Simulation summary

Compound; Space group; Case; Method; Remark; Dissolution energy neglecting zero-point vibrations [eV]; Zero-point-corrected dissolution energy (zero-point term from r²SCAN) [eV]
titanium nitride (TiN); Fm-3m, no. 225; O trapped at a vacancy of Ti, O coordinated by 3 Ti and 4 N, vacancy formation energy included, O from H2O releasing H2, removed Ti referenced to elemental Ti; r2SCAN+rVV10 on rescaled r2SCAN geometries; not checked against measurements; 6.82; 6.63